Computed values

PBEsol run on FeRhCoGa (F-43m, #216) finished: net spin moment = 1.2 μB per atom
PBEsol run on NaBC (P-6m2, #187), Ge incorporated on the B sublattice (Ge_B), substituted fraction x = 1/12 finished: substitutional energy = 2.5 eV
MACE-MPA-0 (machine-learned potential) run on Pd8CdAu7Bi2 (Cm) finished: GH = 24.15 GPa, Young's modulus E in the Hill approximation = 67.92 GPa, largest normal-mode wavenumber at the simulation cell's Brillouin-zone center = 148.1 cm^-1, energy relative to the composition-weighted average of Pd4Au4Bi and Pd4Cd4Bi in their I4/mmm forms = -14.61 meV/atom, Poisson's ratio from the Hill-averaged bulk and shear moduli = 0.406, polycrystalline P-wave velocity = 3.281 km/s
optB88-vdW run on Sc2GeSe4 (R3m, #160), neutral Ge-on-Se antisite (Ge_Se) (site 2 of 4), 28-site supercell, all Δμ = 0 relative to the elemental phases (remark: doubtful: it includes the strain energy of another functional's geometry) finished: defect formation enthalpy ΔHf = 3.8 eV
r2SCAN+rVV10 run on Ni3Ge2 (R-3m, #166), (0001) surface, 12.2 Å slab finished: surface energy γ = 1.7 J/m2
HISS run on Y6NiBr10 (P-1, #2), (010) surface, 8.1 Å slab finished: IP = 4.3 eV
r2SCAN run on Mg5SSe4 (Immm, #71), (010) surface, 5.4 Å slab finished: IP = 5.7 eV
r2SCAN+D3(BJ) run on BrCl (Cmcm), neutral Cl-on-Br antisite, 32-atom cell finished: average displacement of first-nearest-neighbor atoms away from the defect site = -0.109 Å, largest displacement of a host atom = 0.109 Å
r2SCAN+rVV10 run on Ga3Al3As5Sb (Pm, #6), neutral As vacancy (V_As) (site 5 of 5), 24-site supercell, all Δμ = 0 relative to the elemental phases finished: defect formation enthalpy ΔHf = 4.1 eV
HSE06 run on InGaAlP3 (P1, #1), neutral interstitial P (P_i), 24-atom supercell (remark: doubtful) finished: total magnetic moment per cell = 0.500 μB, maximum local spin moment = 0.101 μB
r2SCAN run on CdO (P63/mmc), (10-11) surface, 8.2 Å film finished: electron affinity = 5.4 eV
r2SCAN+rVV10+SOC run on Mo2Ru3Ni3 (P-6m2), Ag substituting for Ru, 1 in 9 (remark: doubtful: it includes the strain energy of another functional's geometry) finished: substitutional energy = 1.5 eV
r2SCAN run on RbBS3 (P21/c, #14), (001) surface, 11.2 Å slab finished: surface energy γ = 0.4 J/m2
PBEsol run on YScZnIn (F-43m, #216), (110) surface, 10.0 Å slab finished: electronic DOS in a window of about ±0.2 eV centered on the Fermi energy = 0.967 states/eV per atom
PBEsol run on Ge2SiN4 (I41/amd, #141), In incorporated on the Ge sublattice (In_Ge), substituted fraction x = 1/8 finished: substitutional energy = 2.9 eV
HISS run on Mg2ZrRh (I4/mmm, #139), (100) surface, 10.7 Å slab finished: theoretical band gap = 0.0 eV
PET-OMat-S (machine-learned potential) run on CrRh2 (P63/mmc, #194) finished: E_form = -0.1 eV atom⁻¹
r2SCAN run on NbV4W5 (P4/mmm, #123) finished: electronic DOS in a window of about ±0.2 eV centered on the Fermi energy = 0.775 states/eV per atom
HSE06 run on Ti3Cu (P4/mmm, #123), neutral Ti vacancy (V_Ti) (next to 12 Ti), 32-atom supercell (remark: doubtful: the average over energy may be far from the value at the Fermi level itself, and can even change the other way) finished: electronic DOS in a window of about ±0.4 eV centered on the Fermi energy = 0.780 states/eV per atom
SevenNet-l3i5 (machine-learned potential) run on YAgOSe (R-3m, #166) finished: wavenumber of the lowest-lying optical phonon at the Brillouin zone centre (negative if imaginary) = 63.30 cm^-1
r2SCAN run on In4TeS3 (Fmm2) (remark: doubtful: the gap is so narrow that the bands may be inverted) finished: harmonic average of the effective mass of holes over crystal directions = 0.434 m_e
PBEsol run on K4MnBr6 (R-3c, #167) finished: maximum local spin moment = 4.487 μB
r2SCAN run on NbZnGa (P4/nmm, #129), (100) surface, 5.5 Å slab finished: ⟨dNN⟩ = 2.568 Å, z_max − z_min of the slab's atomic positions = 4.368 Å, minimum distance between any two atoms = 2.469 Å
HSE06 run on Mg2B (C2/m) finished: theoretical band gap = 0.0 eV
LDA run on Pb3SSeTe (P3m1, #156), neutral Te vacancy (V_Te) (site 1 of 2), 36-site supercell, all Δμ = 0 relative to the elemental phases (remark: doubtful: it includes the strain energy of another functional's geometry) finished: defect formation enthalpy ΔHf = 2.3 eV
PBEsol run on PtNi6Ge (P-6m2, #187), neutral Pt-on-Ni antisite (Pt_Ni) (site 1 of 2), 24-atom supercell finished: electronic DOS in a window of about ±0.4 eV centered on the Fermi energy = 1.410 states/eV per atom, spin polarization near the Fermi level = -18.45 %, maximum local spin moment = 0.310 μB
r2SCAN+SOC run on ScHfZr2N4 (P2/m, #10), neutral Sc vacancy (V_Sc), 32-atom supercell finished: electronic DOS in a window of about ±0.4 eV centered on the Fermi energy = 0.248 states/eV per atom
PBEsol run on NaAlI4 (I-4), (100) surface, 10.7 Å film finished: electron affinity = 2.7 eV
HSE06 run on Cs2LaLuS4 (P-3m1, #164), neutral La vacancy (V_La), 32-site supercell, all Δμ = 0 relative to the elemental phases (remark: doubtful: it includes the strain energy of another functional's geometry) finished: defect formation enthalpy ΔHf = 10.9 eV
r2SCAN run on SrCaAg2As2 (P-3m1, #164), (11-20) surface, 6.7 Å slab finished: ⟨dNN⟩ = 2.789 Å, z_max − z_min of the slab's atomic positions = 4.907 Å, minimum distance between any two atoms = 2.606 Å
PET-OMAD-S (machine-learned potential) run on MgZr2As2 (P4/mbm, #127) finished: E_form = -0.9 eV atom⁻¹
HSE12s run on Fr2Zn2Te3 (C2/m, #12), (010) surface, 6.7 Å slab (remark: doubtful: the cell's symmetry or starting geometry may have kept it from a lower structure) finished: theoretical band gap = 2.1 eV